Formula, Symmetry, Case, Theory, Remark, Net moment [μB/atom]
CoAlNO, No. 26, -, DFT (PBEsol), not the ground state, 0.73
MnPt6In, P4/mmm, +3.6% shear strain between [110] and [001], DFT (PBEsol), -, 0.50